DFT results

Calculations on a surface Ti atom (bonded to 8 Si, and to F of the adsorbate; 0.1 Å above the adsorbate-free surface's top heavy atom; one of 3 alike) beside reacted ClF3 (split into Cl (on Ti) and 3 × F (on Ti)) on bare C54-TiSi2(001) (coverage 0.64 per nm²) with r²SCAN ΔSCF on r²SCAN+rVV10 geometries (remark: its lab check passed, but had no case like this; the thin slab distorts; the surface is metastable, as it has a lower form; other products may be lower) yield a ΔBE(Ti 2p3/2) vs. the substrate peak of 1.20 eV, a ΔBE_initial(Ti 2p3/2) vs. substrate peak of 1.36 eV and a final-state contribution to the Ti 2p3/2 core-level shift relative to the substrate peak of -0.16 eV. With r²SCAN ΔSCF on r²SCAN+rVV10 geometries, we obtain for a surface Ti atom (bonded to 2 O and 3 N, and to N of the adsorbate; 1.1 Å below the adsorbate-free surface's top heavy atom; one of 2 alike) beside intact adsorbed NO on TiN(111) slab capped by a complete O plane in place of the next N plane, with one O–H bond per three capping O atoms (adsorbed at an areal density of 1.08/nm²) (remark: its lab check passed, but had no case like this; an idealized termination; a bond of the surface opens) a ΔBE(Ti 2p3/2) vs. the substrate peak of 0.39 eV, a ΔBE_initial(Ti 2p3/2) vs. substrate peak of 0.33 eV and a final-state contribution to the Ti 2p3/2 core-level shift relative to the substrate peak of 0.06 eV.